First-principles data

tetragonal AlInZr2 [P4/mmm], +1% biaxial strain in the (100) plane
functional: r2SCAN
average volume per atom: 20.8 A^3/atom